Calculated properties

r²SCAN+rVV10 predicts that BiScIn<sub>2</sub>S<sub>6</sub> in No. 11 (non-spin-polarized) has a formation energy per atom of -1.02 eV atom⁻¹.
Meep, on r²SCAN+rVV10 gives Hf<sub>2</sub>SnSb<sub>3</sub> in No. 115 a 193 nm extinction ratio as a wire-grid polarizer of 17.3 dB and a WGP transmittance at 193 nm of 36 %.
DFT (r2SCAN) predicts that Hf5N2 in C2/c has a formation energy per atom of -1.18 eV atom⁻¹.
r²SCAN+rVV10 gives CuAsSe in Pnma a bulk modulus B of 72 GPa.